Computed values

Ag2SiS3 [P2_1/c]
functional: r2SCAN
energy of formation: -0.49 eV per atom

Hg6S2Te3Se [P1]
functional: optB86b-vdW
calculated band gap: 0.00 eV

ZnPbAsSb [Cc]
functional: PET-MAD-S 1.6 (machine-learned potential)
volume: 29.6 Å³ per atom

SrF2 [Pnnm]
functional: PBEsol
remark: without LO-TO splitting
top optical phonon: 394 cm⁻¹
observed: SrF2 (fluorite, Fm-3m): highest zone-centre phonon 383 cm⁻¹ (300 K)